{"compound": "Ga5Ir2", "space_group": "C2/c", "method": "DFT (r2SCAN)", "cell volume per atom [Å^3/atom]": 16}
{"compound": "Hg2Mg3SeTe4", "space_group": "R3m", "method": "SevenNet-0 (machine-learned potential)", "cell volume per atom [Å^3/atom]": 34}
{"compound": "Mn2IrCo2PdGa2", "space_group": "Pmmm", "method": "DFT (r2SCAN)", "total magnetic moment per atom [μ_B/atom]": 1.2}
{"compound": "CoCu2Se4Si", "space_group": "Pmn21", "method": "DFT-PBEsol", "remark": "not the ground state", "total magnetic moment per atom [μ_B/atom]": 0.4}
{"compound": "Ge2Si5", "space_group": "R3m", "method": "DFT-PBEsol", "orientationally averaged effective hole mass (harmonic average) [m_e]": 0.185}
{"compound": "Co2WZn", "space_group": "P4/mmm", "system": "-2.4% biaxial strain in the (001) plane", "method": "rMS-RPBEl", "average DOS within approximately ±0.2 eV of the Fermi level [states/eV per atom]": 0.612, "⟨v_F⟩ [10⁵ m/s]": 4.560, "average in-plane stress (tensile positive) [GPa]": -7.144}
{"compound": "AlPtV", "space_group": "P63/mmc", "method": "LAK", "total magnetic moment per atom [μ_B/atom]": 0.8}
{"compound": "C7H6ClN3O4S2", "space_group": "P1", "system": "+1% biaxial strain in the (001) plane", "method": "HSE06+D3", "theoretical minimum direct band gap [eV]": 4.632}
{"compound": "AlGaO8V2", "space_group": "Cm", "system": "on the lattice of AlGaNb2O8", "method": "hybrid DFT (HSE06)", "theoretical bandgap [eV]": 3.5}
{"compound": "NbIrCu4", "space_group": "F-43m", "method": "DFT (LDA)", "wavenumber of the lowest-lying optical phonon at the Brillouin zone centre (negative if imaginary) [cm^-1]": 109.1}
{"compound": "scandium digermanide (ScGe2)", "space_group": "Cmcm", "system": "-2.4% biaxial strain in the (001) plane", "method": "DFT (r2SCAN)", "longest Sc bond length in the first coordination shell [angstrom]": 3.006, "strain perpendicular to the (001) plane [%]": 1.371}
{"compound": "Cr3Ge2Mo3", "space_group": "R32", "method": "DFT (r2SCAN)", "average DOS within approximately ±0.2 eV of the Fermi level [states/eV per atom]": 0.649}